Simulation summary

When an O atom (bonded to 4 In; 3.02 Å from the defect) at an O vacancy holding one H (charge +1; as H on metal; the missing O was bonded to 1 In, 1 Ga and 1 Zn; nearest metals Zn at 1.7 Å, In at 2.1 Å, Ga at 2.5 Å, Ga at 3.0 Å and Zn at 3.6 Å) in amorphous In-Ga-Zn oxide (In:Ga:Zn = 2:1:1) is calculated with LAK on r2SCAN geometries (remark: such values missed their lab check; a learned potential made the glass; includes a lasting rearrangement of the glass), the ¹⁷O quadrupolar coupling constant C_Q is -1.49 MHz. We ran LAK on r2SCAN geometries on an O atom (bonded to 1 In and 2 Ga at 1.87 to 2.23 Å) in low-density non-crystalline InGaZnO4 (mass density 5.24 g/cm³) (quenched structure 1, no defects) (remark: such values missed their lab check; a learned potential made the glass) and found that its ¹⁷O quadrupolar coupling constant C_Q is 5.18 MHz. We ran DFT (r2SCAN) on an O atom (bonded to 3 In at 2.06 to 2.16 Å) in glassy In2O3 (quenched structure 3, no defects) (remark: such values missed their lab check; a learned potential made the glass) and found that its ¹⁷O quadrupolar coupling constant C_Q is -5.02 MHz and its ηQ is 0.87. We ran HSE06 on r2SCAN geometries on an O atom (bonded to 3 Ga; 2.76 Å from the defect) at interstitial H (charge -1; as a hydroxyl; nearest metals Ga at 2.4 Å, Ga at 2.6 Å, Ga at 2.7 Å, Ga at 2.8 Å and Ga at 2.9 Å) in glassy Ga2O3 (remark: such values missed their lab check; a learned potential made the glass; metals trap two of the electrons, and in HSE06 such forms are almost never as stable as charge +1; includes a lasting rearrangement of the glass) and found that its ¹⁷O quadrupolar coupling constant C_Q is 5.35 MHz. We ran LAK on r2SCAN geometries on an O atom (bonded to 1 In and 3 Zn at 1.94 to 2.20 Å) in non-crystalline In-Zn oxide of metal composition In:Zn = 1:5 (quenched structure 1, no defects) (remark: such values missed their lab check; a learned potential made the glass) and found that its ¹⁷O quadrupolar coupling constant C_Q is -2.49 MHz. When an O atom (bonded to 3 In and 1 Zn; 3.30 Å from the defect) at an O vacancy holding two H (charge 0; as two H on metals; the missing O was bonded to 3 In and 1 Ga; nearest metals In at 2.2 Å, In at 2.2 Å, In at 2.2 Å, Ga at 2.3 Å and In at 3.1 Å) in amorphous In-Ga-Zn oxide (In:Ga:Zn = 4:1:1) is calculated with DFT (r2SCAN) (remark: such values missed their lab check; a learned potential made the glass), the ¹⁷O quadrupolar coupling constant C_Q is 2.53 MHz and the ηQ is 0.56. We ran HSE06 on r2SCAN geometries on an O atom (bonded to 4 In; 3.70 Å from the defect) at interstitial H (charge -1; as H on metal; nearest metals Zn at 1.6 Å, In at 2.0 Å, Zn at 2.8 Å, Zn at 3.5 Å and Zn at 3.6 Å) in amorphous oxide with a metal composition of In:Ga:Zn = 2:1:2 (remark: such values missed their lab check; a learned potential made the glass; usually not the lowest form at this charge) and found that its ¹⁷O quadrupolar coupling constant C_Q is -2.76 MHz. We ran LAK on r2SCAN geometries on an O atom (bonded to 2 Ga and 1 Zn; 3.98 Å from the defect) at interstitial H (charge -1; as H on metal; nearest metals Zn at 1.7 Å, Zn at 1.7 Å, Ga at 2.5 Å, Zn at 3.0 Å and Ga at 3.2 Å) in amorphous oxide with a metal composition of In:Ga:Zn = 1:1:2 (remark: such values missed their lab check; a learned potential made the glass; usually not the lowest form at this charge) and found that its ¹⁷O quadrupolar coupling constant C_Q is 3.95 MHz. When an O atom (bonded to 2 Ga and 1 Zn; 2.73 Å from the defect) at an O vacancy holding one H (charge +1; as H on metal; the missing O was bonded to 2 Ga and 2 Zn; nearest metals Ga at 1.8 Å, Ga at 2.3 Å, Zn at 2.3 Å, Zn at 2.5 Å and Zn at 3.2 Å) in amorphous oxide with a metal composition of In:Ga:Zn = 1:3:6 is calculated with DFT (r2SCAN) (remark: such values missed their lab check; a learned potential made the glass), the ¹⁷O quadrupolar coupling constant C_Q is 4.74 MHz and the ηQ is 0.34. We ran DFT (r2SCAN) on an O atom (bonded to 2 In and 2 Zn; 3.18 Å from the defect) at an O vacancy (charge 0; the missing O was bonded to 1 In and 3 Zn; nearest metals Zn at 1.7 Å, Zn at 1.8 Å, In at 2.0 Å, Zn at 2.4 Å and In at 3.3 Å) in non-crystalline In-Zn oxide of metal composition In:Zn = 1:3 (remark: such values missed their lab check; a learned potential made the glass) and found that its ¹⁷O quadrupolar coupling constant C_Q is -1.45 MHz and its ηQ is 0.84. We ran LAK on r2SCAN geometries on an O atom (bonded to 1 Ga and 3 Zn; 3.27 Å from the defect) at an O vacancy holding one H (charge +1; as H on metal; the missing O was bonded to 4 Zn; nearest metals Zn at 1.8 Å, Zn at 2.0 Å, Zn at 2.5 Å, Zn at 3.0 Å and Ga at 3.0 Å) in non-crystalline Ga-Zn oxide of metal composition Ga:Zn = 1:2 (remark: such values missed their lab check; a learned potential made the glass) and found that its ¹⁷O quadrupolar coupling constant C_Q is 2.82 MHz. When an O atom (bonded to 2 Ga and 1 Zn; 3.31 Å from the defect) at an O vacancy holding two H (charge +2; as one H on metal and a hydroxyl; the missing O was bonded to 1 Ga and 3 Zn; nearest metals Ga at 1.7 Å, Zn at 2.1 Å, Zn at 2.2 Å, Zn at 2.7 Å and Ga at 3.0 Å) in amorphous oxide with a metal composition of In:Ga:Zn = 1:3:2 is calculated with LAK on r2SCAN geometries (remark: such values missed their lab check; a learned potential made the glass; includes a lasting rearrangement of the glass), the ¹⁷O quadrupolar coupling constant C_Q is 5.74 MHz. We ran DFT (r2SCAN) on an O atom (bonded to 2 In and 2 Zn at 2.06 to 2.28 Å) in amorphous oxide with a metal composition of In:Ga:Zn = 5:1:6 (quenched structure 3, no defects) (remark: such values missed their lab check; a learned potential made the glass) and found that its ¹⁷O quadrupolar coupling constant C_Q is -2.47 MHz and its ηQ is 0.62. We ran HSE06 on r2SCAN geometries on an O atom (bonded to 2 Ga and 1 Zn; to 1 Ga and 2 Zn without the defect; 2.89 Å from the defect) at interstitial H (charge -1; as a hydroxyl; nearest metals Zn at 2.6 Å, Zn at 2.6 Å, Zn at 2.6 Å, Zn at 2.7 Å and Zn at 2.7 Å) in amorphous Ga-Zn oxide (Ga:Zn = 2:1) (remark: such values missed their lab check; a learned potential made the glass; metals trap two of the electrons, and in HSE06 such forms are almost never as stable as charge +1; includes a lasting rearrangement of the glass) and found that its ¹⁷O quadrupolar coupling constant C_Q is 5.10 MHz. We ran DFT (r2SCAN) on an O atom (bonded to 3 Ga; 2.45 Å from the defect) at an O vacancy (charge 0; the missing O was bonded to 2 In and 2 Ga; nearest metals In at 2.0 Å, In at 2.0 Å, Ga at 2.1 Å, Ga at 2.5 Å and Ga at 3.1 Å) in non-crystalline In-Ga oxide of metal composition In:Ga = 1:5 (remark: such values missed their lab check; a learned potential made the glass) and found that its ¹⁷O quadrupolar coupling constant C_Q is 6.47 MHz and its ηQ is 0.36. We ran DFT (r2SCAN) on an O atom (bonded to 2 In and 1 Ga; to 2 In and 2 Ga without the defect; 3.64 Å from the defect) at an O vacancy (charge 0; the missing O was bonded to 2 In and 1 Ga; nearest metals Ga at 1.6 Å, In at 1.9 Å, In at 2.4 Å, Ga at 3.0 Å and Ga at 3.4 Å) in amorphous In-Ga oxide (In:Ga = 1:2) (remark: such values missed their lab check; a learned potential made the glass) and found that its ¹⁷O quadrupolar coupling constant C_Q is 5.14 MHz and its ηQ is 0.46. We ran LAK on r2SCAN geometries on an O atom (bonded to 1 In and 3 Zn; 2.96 Å from the defect) at an O vacancy holding one H (charge -1; as H on metal; the missing O was bonded to 1 In and 3 Zn; nearest metals Zn at 1.8 Å, Zn at 2.1 Å, In at 2.2 Å, Zn at 2.4 Å and Zn at 3.3 Å) in non-crystalline In-Zn oxide of metal composition In:Zn = 1:1 (remark: such values missed their lab check; a learned potential made the glass; it may ionize in a larger cell; metals trap two of the electrons, and in HSE06 such forms are almost never as stable as charge +1) and found that its ¹⁷O quadrupolar coupling constant C_Q is 2.97 MHz. When an O atom (bonded to 1 In and 2 Ga; 3.80 Å from the defect) at interstitial H (charge +1; as a hydroxyl; nearest metals Zn at 2.4 Å, Zn at 2.6 Å, In at 2.7 Å, In at 2.7 Å and In at 2.8 Å) in amorphous oxide with a metal composition of In:Ga:Zn = 2:2:1 is calculated with LAK on r2SCAN geometries (remark: such values missed their lab check; a learned potential made the glass), the ¹⁷O quadrupolar coupling constant C_Q is 4.71 MHz. When an O atom (bonded to 2 In and 2 Zn; 2.46 Å from the defect) at interstitial H (charge -1; as H on metal; nearest metals Zn at 1.6 Å, In at 2.0 Å, Zn at 2.3 Å, Zn at 2.8 Å and In at 3.3 Å) in amorphous In-Zn oxide (In:Zn = 1:2) is calculated with DFT (r2SCAN) (remark: such values missed their lab check; a learned potential made the glass; usually not the lowest form at this charge), the ¹⁷O quadrupolar coupling constant C_Q is 1.83 MHz and the ηQ is 0.49. We ran LAK on r2SCAN geometries on an O atom (bonded to 2 In, 1 Ga and 1 Zn; 3.18 Å from the defect) at an O vacancy holding one H (charge +1; as H on metal; the missing O was bonded to 2 In and 1 Ga; nearest metals In at 2.0 Å, In at 2.4 Å, Ga at 2.4 Å, Ga at 3.2 Å and Zn at 3.5 Å) in amorphous oxide with a metal composition of In:Ga:Zn = 3:1:2 (remark: such values missed their lab check; a learned potential made the glass) and found that its ¹⁷O quadrupolar coupling constant C_Q is 3.21 MHz. We ran LAK on r2SCAN geometries on an O atom (bonded to 4 In; 2.95 Å from the defect) at interstitial H (charge +1; as a hydroxyl; nearest metals In at 2.5 Å, In at 2.6 Å, In at 2.6 Å, In at 2.9 Å and In at 3.1 Å) in amorphous In-Ga-Zn oxide (In:Ga:Zn = 10:1:1) (remark: such values missed their lab check; a learned potential made the glass) and found that its ¹⁷O quadrupolar coupling constant C_Q is -2.25 MHz. When an O atom (bonded to 3 In and 1 Ga at 1.91 to 2.58 Å) in non-crystalline In-Ga oxide of metal composition In:Ga = 3:1 (quenched structure 2, no defects) is calculated with DFT (r2SCAN) (remark: such values missed their lab check; a learned potential made the glass), the ¹⁷O quadrupolar coupling constant C_Q is -2.37 MHz and the ηQ is 0.72. We ran LAK on r2SCAN geometries on an O atom (bonded to 2 Ga; 3.74 Å from the defect) at an O vacancy holding two H (charge +2; as one H on metal and a hydroxyl; the missing O was bonded to 2 In, 1 Ga and 1 Zn; nearest metals Ga at 1.9 Å, Zn at 2.4 Å, In at 2.7 Å, In at 3.0 Å and In at 3.7 Å) in amorphous oxide with a metal composition of In:Ga:Zn = 3:2:1 (remark: such values missed their lab check; a learned potential made the glass) and found that its ¹⁷O quadrupolar coupling constant C_Q is 5.06 MHz. When an O atom (bonded to 2 In and 1 Ga; 3.11 Å from the defect) at interstitial H (charge -1; as H on metal; nearest metals In at 2.0 Å, In at 2.0 Å, In at 2.8 Å, In at 2.9 Å and In at 3.0 Å) in amorphous In-Ga-Zn oxide (In:Ga:Zn = 3:1:1) is calculated with DFT (r2SCAN) (remark: such values missed their lab check; a learned potential made the glass; usually not the lowest form at this charge; includes a lasting rearrangement of the glass), the ¹⁷O quadrupolar coupling constant C_Q is 5.03 MHz and the ηQ is 0.84. We ran HSE06 on r2SCAN geometries on an O atom (bonded to 3 Ga and 1 Zn at 1.96 to 2.09 Å) in amorphous Ga-Zn oxide (Ga:Zn = 1:1) (defect-free, quenched sample 2) (remark: such values missed their lab check; a learned potential made the glass) and found that its ¹⁷O quadrupolar coupling constant C_Q is 2.22 MHz.